{"compound": "In0.125Al0.6875Ga0.1875N/Al0.875Ga0.125N on AlN(0001)", "method": "HSE06 + spin-orbit coupling", "calculated band gap E_g of Al0.875Ga0.125N [eV]": 5.33}
{"compound": "InxAl1−xN (x = 0.25)/GaN heterostructure grown on GaN(0001)", "method": "HSE06 + spin-orbit coupling", "calculated band gap E_g of GaN [eV]": 3.22}
{"compound": "In0.3125Al0.125Ga0.5625N/AlxGa1−xN (x = 0.3125) heterostructure grown on ZnO(0001)", "method": "HSE06 + spin-orbit coupling", "calculated band gap E_g of Al0.3125Ga0.6875N [eV]": 3.55}